compound  space group  case  method  Seebeck coefficient at 900 K (doping 1e+18 per cm³) [μV/K]  Seebeck coefficient at 900 K (doping 1e+19 per cm³) [μV/K]  Seebeck coefficient at 900 K (doping 1e+20 per cm³) [μV/K]
InGaTeO6  P-31c  electron transport  HSE06 + SOC  -464  -270  -105